Simulation summary

Task: estimate the r2SCAN on r2SCAN+rVV10 geometries result for a C atom (bonded to 3 H and N; one of 2 alike) of intact adsorbed SiMe3(NMe2) on amorphous HfO2 bearing 6.7 fluorine atoms per square nanometer (at a coverage of 0.84/nm²) (remark: one small patch, and a learned potential made the glass; the surface is metastable, as it has a lower form).
Answer: ground-state partial charge on C from Bader analysis 0.23 e, q_Bader(C) with the core hole (hole charge included) -0.78 e, increase in the adsorbate's Bader electron population with the core hole (an overestimate of the charge transfer) 0.10 and difference between the highest and lowest initial-state C 1s shifts of like atoms 0.20 eV

Q: What does r2SCAN on r2SCAN+rVV10 geometries give for a C atom (in C2H5S; bonded to 3 H and C) of reacted EtSH (split into C2H5S (on Mo) and H (on Mo)) on 0.5 ML O(3-fold hollow)/Mo(110)-(2×1) (at a coverage of 0.89/nm²) (remark: other products may be lower)?
A: The ground-state partial charge on C from Bader analysis is 0.04 e.

Task: estimate the r2SCAN result for a carbon interstitial in cubic NiAl (nickel monoaluminide) (Pm-3m) (energetically preferred site, C with 2 Ni and 4 Al neighbors).
Answer: QTAIM atomic charge q(C) -2.29 e and carbon atomic volume V from Bader partitioning 13.0 Å^3

Q: What does r2SCAN give for a carbon-for-sulfur substitution paired with a fluorine-for-sulfur substitution in 2H-molybdenum disulfide (P63/mmc) (2H polytype, at the measured lattice, charge -1, atom: C with 3 Mo at 1.94 to 1.99 Å and 1 F at 2.51 Å, part of the defect)?
A: The ground-state q_Bader(C) is -1.00 e.